LiMgCdGaO4 (P2/m) by G₀W₀@r2SCAN, before the exciton -> calculated QP gap Eg (G₀W₀, no e–h interaction) 4.50 eV
Lu15IrO24 (R-3, no. 148) by G₀W₀@r2SCAN, before the exciton -> calculated QP gap Eg (G₀W₀, no e–h interaction) 3.89 eV
BiScO4 (P-1, no. 2) by G₀W₀@r2SCAN, before the exciton -> calculated QP gap Eg (G₀W₀, no e–h interaction) 2.29 eV
LiBaAl3N4 (I41/a) by G₀W₀@r2SCAN, before the exciton -> calculated QP gap Eg (G₀W₀, no e–h interaction) 4.22 eV
TiV2MoO10 (P4/n, no. 85) by G₀W₀@r2SCAN, before the exciton -> calculated QP gap Eg (G₀W₀, no e–h interaction) 2.67 eV
ordered Sn0.75Ge0.25O2 (Immm, no. 71) by G₀W₀@r2SCAN, before the exciton -> calculated QP gap Eg (G₀W₀, no e–h interaction) 3.33 eV
fluorite-type BaF2 by G₀W₀@r2SCAN, before the exciton -> calculated QP gap Eg (G₀W₀, no e–h interaction) 10.45 eV
CrC16S7F48 (P1, no. 1) by G₀W₀@r2SCAN, before the exciton -> calculated QP gap Eg (G₀W₀, no e–h interaction) 6.25 eV
Dy4O5S (P-3m1) by G₀W₀@r2SCAN, before the exciton (remark: 4f levels left out) -> calculated QP gap Eg (G₀W₀, no e–h interaction) 5.05 eV
BaTm2Se4 (Pnma, no. 62) by G₀W₀@r2SCAN, before the exciton (remark: 4f levels left out) -> calculated QP gap Eg (G₀W₀, no e–h interaction) 2.76 eV
RbKHfO2(O2) (P2_1/c, no. 14) by G₀W₀@r2SCAN, before the exciton -> calculated QP gap Eg (G₀W₀, no e–h interaction) 6.90 eV
rock salt SrO (Fm-3m, no. 225) by G₀W₀@r2SCAN, before the exciton -> calculated QP gap Eg (G₀W₀, no e–h interaction) 5.62 eV